Computed values

1. RuPtNiAl$_{3}$ [P4mm], (110) facet, 6.4 Å thick film: DFT (PBEsol) surface energy 1.80 J/m²
2. Fe$_{4}$Rh$_{5}$Cu [P4/mmm], (101) facet, 8.8 Å thick film: DFT (PBEsol) calculated band gap 0.00 eV